Computed values

lanthanum bismuth oxide (LaBiO4), film with its surfaces parallel to the (001) planes, ~10 Å thick, indexed on the ordered crystal's axes
functional: HLE16
ionization potential: 7.45 eV

tetragonal intermetallic Ti2CrIr (P4/mmm)
functional: MACE-MPA-0 (machine-learned potential)
bulk modulus: 205 GPa

tetragonal intermetallic Sc2Pd2Pb (P4/mbm), neutral N_i defect, 30-atom cell, μ_i = μ_i(pure element)
functional: vdW-DF-C09
remark: doubtful: it includes the strain energy of another functional's geometry
formation energy: -1.44 eV

Hf3CrAl2C2 (P3m1), neutral O interstitial, 32-atom cell, from the pure elements
functional: r2SCAN
formation energy: -4.36 eV